| Formula | Symmetry | Theory | Calculated band gap [eV] |
|---|---|---|---|
| La2PbTe | R-3m | HSE06 | 0.0 |